Simulation summary

At the DFT (LDA) level, AlMg3B8 in P6/mmm, no. 191 shows a density of states within about 0.4 eV of the Fermi energy of 0.189 states/eV per atom.
According to DFT (LDA), HfSnSe2Te2 in P3m1 (at 3 GPa) has a density of states within about 0.4 eV of the Fermi energy of 0.316 states/eV per atom.